Simulation summary

## ordered Al0.5Ga0.5F3 (space group R-3, no. 148), neutral interstitial F, 32-atom cell
PBE results
remark: doubtful
total spin moment m_s of the cell: 1 Bohr magnetons

## InSe, Si substituting for In in a sheet, 1 in 18
HSE06 results
remark: doubtful
total spin moment m_s of the cell: 1 Bohr magnetons

## MnFe5Se6 (space group P-3m1), Sb substituting for Se (site 2 of 3), 1 in 18
HSE06 results
total spin moment m_s of the cell: 34 Bohr magnetons
maximum spin magnetic moment on a single atom: 4.099 Bohr magnetons

## TiSiC2 (space group P3m1, no. 156), P at the C position (site 6 of 6), 1 in 18
PBE results
remark: doubtful
total spin moment m_s of the cell: 0.000 Bohr magnetons
maximum spin magnetic moment on a single atom: 0.000 Bohr magnetons

## ordered AlTe0.5Se0.5 (space group R3m, no. 160), neutral interstitial Li, 28-atom cell
PBE+D3(BJ) results
remark: doubtful: the moment doesn't fit the electron count, so bands are partly filled on this k-mesh
total spin moment m_s of the cell: 0.778 Bohr magnetons
maximum spin magnetic moment on a single atom: 0.013 Bohr magnetons

## TlBiS2 (space group R-3m, no. 166), P at the S position, under +1.5% of biaxial strain in the (0001) plane, 12.5% P
HSE06 results
remark: doubtful
total spin moment m_s of the cell: 0.250 Bohr magnetons
maximum spin magnetic moment on a single atom: 0.054 Bohr magnetons

## B4N3P (space group Cm), O substituting for N (site 2 of 3), 1 in 12
PBE results
total spin moment m_s of the cell: 1 Bohr magnetons
maximum spin magnetic moment on a single atom: 0.330 Bohr magnetons

## Mg2CdZn3O6 (space group P3m1, no. 156), N at the O position (site 5 of 6), 1 in 18
PBE results
total spin moment m_s of the cell: 1 Bohr magnetons
maximum spin magnetic moment on a single atom: 0.466 Bohr magnetons

## MgZnSiO4 (space group Imma), Sb substituting for Si, 1 in 4
LDA results
remark: doubtful
total spin moment m_s of the cell: 0.369 Bohr magnetons
maximum spin magnetic moment on a single atom: 0.088 Bohr magnetons

## ordered Ge1.5Si1.5N4 (space group R3, no. 146), C at the N position (next to 3 Si), 1 in 16
PBE results
total spin moment m_s of the cell: 0.999 Bohr magnetons
maximum spin magnetic moment on a single atom: 0.341 Bohr magnetons

## ordered Ge0.5Si0.5O2 (space group C222_1, no. 20), P at the O position (site 1 of 2), 1 in 16
mBJ results
total spin moment m_s of the cell: 1 Bohr magnetons
maximum spin magnetic moment on a single atom: 0.420 Bohr magnetons

## HfSnS3Se (space group P3m1, no. 156), Br at the S position (site 2 of 3), 1 in 12
r2SCAN0 results
remark: doubtful
total spin moment m_s of the cell: 0.500 Bohr magnetons
maximum spin magnetic moment on a single atom: 0.062 Bohr magnetons

## B3 AlAs, Te at the As position, 1 in 16
PBE+D3 results
remark: doubtful
total spin moment m_s of the cell: 0.009 Bohr magnetons
maximum spin magnetic moment on a single atom: 0.001 Bohr magnetons

## demicheleite-(I) (BiSI) (space group Pnma), neutral Bi vacancy, 24-atom cell
PBE results
total spin moment m_s of the cell: 1 Bohr magnetons
maximum spin magnetic moment on a single atom: 0.062 Bohr magnetons

## kotoite-type Mg3B2O6, neutral Mg vacancy (site 1 of 2), 44-atom cell
PBE results
total spin moment m_s of the cell: 2 Bohr magnetons
maximum spin magnetic moment on a single atom: 0.233 Bohr magnetons

## 3C-SiC (space group F-43m), In substituting for Si, 1 in 16
PBE+D3(BJ) results
remark: doubtful
total spin moment m_s of the cell: 0.281 Bohr magnetons
maximum spin magnetic moment on a single atom: 0.028 Bohr magnetons

## K2MnPI (space group Ima2, no. 46), neutral interstitial K, 30-atom cell
PBE results
remark: not the ground state
total spin moment m_s of the cell: 29 Bohr magnetons
maximum spin magnetic moment on a single atom: 3.957 Bohr magnetons

## ordered In0.4Ga0.6P0.6As0.4 (space group Cm, no. 8), neutral P vacancy (next to 1 Ga and 3 In), 30-atom cell
revPBE results
remark: doubtful
total spin moment m_s of the cell: 0.207 Bohr magnetons
maximum spin magnetic moment on a single atom: 0.023 Bohr magnetons

## In3GaS6 (space group R3), neutral In interstitial, 30-atom cell
HSE06 results
remark: doubtful
total spin moment m_s of the cell: 0.000 Bohr magnetons
maximum spin magnetic moment on a single atom: 0.000 Bohr magnetons

## Cd6Se5Te (space group P3m1, no. 156), Ga at the Cd position (site 3 of 6), 1 in 18
r2SCAN results
remark: doubtful: the moment doesn't fit the electron count, so bands are partly filled on this k-mesh
total spin moment m_s of the cell: 0.556 Bohr magnetons
maximum spin magnetic moment on a single atom: 0.109 Bohr magnetons

## sellaite (MgF2), S at the F position, 1 in 16
PBEsol results
total spin moment m_s of the cell: 1 Bohr magnetons
maximum spin magnetic moment on a single atom: 0.516 Bohr magnetons

## monoclinic ZnWO4, neutral antisite W on the Zn sublattice, 24-atom cell
PBE results
remark: doubtful: the moment doesn't fit the electron count, so bands are partly filled on this k-mesh
total spin moment m_s of the cell: 3.33 Bohr magnetons
maximum spin magnetic moment on a single atom: 1.500 Bohr magnetons

## ordered In0.5Ga0.5N (space group P3m1, no. 156), Zn at the Ga position, 1 in 9
r2SCAN results
remark: doubtful
total spin moment m_s of the cell: 0.362 Bohr magnetons
maximum spin magnetic moment on a single atom: 0.022 Bohr magnetons

## Si5P6O25 (space group R-3, no. 148), neutral Si vacancy (site 3 of 3), 36-atom cell
RPBE results
total spin moment m_s of the cell: 4 Bohr magnetons
maximum spin magnetic moment on a single atom: 0.686 Bohr magnetons

## Y3Al2InN6 (space group P31m), O substituting for N (next to 1 In and 3 Y), 16.7% O
PBE results
remark: doubtful: the moment doesn't fit the electron count, so bands are partly filled on this k-mesh
total spin moment m_s of the cell: 0.665 Bohr magnetons
maximum spin magnetic moment on a single atom: 0.277 Bohr magnetons

## KBiF6 (space group P4_2/mcm, no. 132), Si at the Bi position, 1 in 4
LDA results
total spin moment m_s of the cell: 1 Bohr magnetons
maximum spin magnetic moment on a single atom: 0.169 Bohr magnetons

## schafarzikite-type NiSb2O4, Ge at the Sb position, 1 in 8
PBE results
remark: not the ground state
total spin moment m_s of the cell: 7.001 Bohr magnetons
maximum spin magnetic moment on a single atom: 1.397 Bohr magnetons

## ordered In0.5Ga1.5O3 (space group Cm, no. 8), Pb at the Ga position (site 2 of 3), 16.7% Pb
r2SCAN results
remark: doubtful: the moment doesn't fit the electron count, so bands are partly filled on this k-mesh
total spin moment m_s of the cell: 0.892 Bohr magnetons
maximum spin magnetic moment on a single atom: 0.202 Bohr magnetons

## GeSb2Te4, neutral Ge vacancy in a sheet, 28-atom cell
PBEsol results
remark: doubtful
total spin moment m_s of the cell: 0.198 Bohr magnetons
maximum spin magnetic moment on a single atom: 0.024 Bohr magnetons

## Heusler TiCo2Sn (space group Fm-3m), neutral Sn-on-Ti antisite, 32-atom cell
PBEsol results
total spin moment m_s of the cell: 14.39 Bohr magnetons
maximum spin magnetic moment on a single atom: 0.991 Bohr magnetons

## ordered ZnS0.8Se0.2 (space group I-4, no. 82), neutral Zn vacancy (next to 3 S and 1 Se), 30-atom cell
LAK results
remark: doubtful: the moment doesn't fit the electron count, so bands are partly filled on this k-mesh
total spin moment m_s of the cell: 1.77 Bohr magnetons
maximum spin magnetic moment on a single atom: 0.380 Bohr magnetons

## In2AlAs3 (space group I-4m2, no. 119), neutral As vacancy (next to 4 In), 30-atom cell
r2SCAN results
remark: doubtful: the moment doesn't fit the electron count, so bands are partly filled on this k-mesh
total spin moment m_s of the cell: 0.742 Bohr magnetons
maximum spin magnetic moment on a single atom: 0.047 Bohr magnetons